Task: estimate the r2SCAN+rVV10 result for tetragonal GaSiSb (space group I41md).
Answer: volume 25.5 Å³/atom